| Compound | Space group | Case | Method | Remark | Result | measured |
|---|---|---|---|---|---|---|
| BaCo2(AsO4)2 | R-3 | - | r2SCAN | the magnetic order is undecided | magnetic moment per atom 0.46 μ_B/atom | - |
| Co3GaGe2 | P6/mmm | - | r2SCAN | - | compression modulus 145 GPa | - |
| KAgSnTe2 | Pnma | - | r²SCAN+rVV10 | - | magnetic moment per atom 0.00 μ_B/atom | - |
| NH4AgMg2F6 | I-42m | - | HSE06 | - | calculated band-gap energy 5.18 eV | - |
| AgZn2AlTe4 | P-42m | (101) face | r²SCAN+rVV10 | may be polar | surface energy per unit area 0.48 J m-2 | - |
| Ca3Al2Ge3O12 | Ia-3d | - | HSE06 | - | calculated E_g (direct) 5.68 eV | optical gap = 6.0 eV (garnet, approximate, absorption edge near 210 nm, diffuse reflectance) |
| CeNi4Si | Cmmm | - | r2SCAN | - | crystallographic density D_x 8.25 g/cm^3; formation energy with respect to competing phases -25 meV/atom; E_coh 5.10 eV/atom; total density of states (TDOS) at E_F 0.79 per eV per atom | - |
| Ni4GeSi | P21/m | - | r2SCAN | - | volume per atom 11.1 Å^3/atom | - |
| YIr2O6 | P-31m | - | HSE06 | - | volume per atom 12.4 Å^3/atom | - |
| antiperovskite Ni3ZnC | - | - | r²SCAN+rVV10 | - | modulus of rigidity 63 GPa; Young's modulus 171 GPa | - |
| W2Fe7Ga3 | Immm | - | r2SCAN | - | compression modulus 168 GPa | - |
| SnGeSe2 | Pmc21 | - | r²SCAN+rVV10 | - | modulus of rigidity 21 GPa; Young's modulus 50 GPa | - |
| LiMg2AlTeSe3 | R-3m | - | r²SCAN+rVV10 | - | volume per atom 23.2 Å^3/atom | - |
| YThSi2 | C2/c | (001) face | r2SCAN | - | work function 2.59 eV | - |
| Sr2ZnTiO5 | Ima2 | - | r2SCAN | - | formation energy from the elements -2.91 eV/atom | - |
| KNaSi2O5 | P-1 | - | r²SCAN+rVV10 | - | crystallographic density D_x 2.62 g/cm^3; formation energy with respect to competing phases 56 meV/atom; E_coh 5.61 eV/atom | - |